Within r2SCAN+rVV10, the reaction O-H* + AlMe3 → O-AlMe2* + CH4 (AlMe3 = trimethylaluminium) at a full inhibitor layer of acetic acid (bound by AcOH + OH* → C2H3O2* + H2O; 3.4 per nm²) on amorphous SiO2 with 4.1 OH per nm² (1.45 nm² cell) (remark: one patch of a glass that a learned potential made; the slab has a lower form) is found to have a H–C distance between the reacting atoms in the transition state of 1.33 angstrom, an Al–O distance between the reacting atoms in the transition state of 3.02 angstrom, an O–H distance between the reacting atoms in the transition state of 1.31 angstrom and an Al–C distance between the reacting atoms in the transition state of 2.12 angstrom.